Computed values

formula	system	method	shortest bond from adsorbate H to surface Rh [Å]	shortest bond from adsorbate H to surface Al [Å]
atomic H adsorbed on Al/Rh-terminated RhAl(110) precovered with 8.9 CH3 per nm²	1.01 nm² cell	rev-vdW-DF2	1.73	1.92